First-principles data

CH3O adsorbed on O-precovered Ir(111) with 9.7 O atoms per nm², slab cell with a surface area of 1.03 nm² by rev-vdW-DF2 (remark: the layer rearranges into a higher form than its reference, and a lower one may exist; the search may have missed a lower arrangement of the layer) → shortest bond from adsorbate O to surface Ir 1.96 Å, C-H bond length within the adsorbate 1.10 Å, C-O bond length within the adsorbate 1.41 Å